With PBEsol, we obtain for Si: the Si(001) surface with 2 Br and 1 H added, and 2 Si removed, structure 5b4c83 an energy change from the start of -2.91 eV.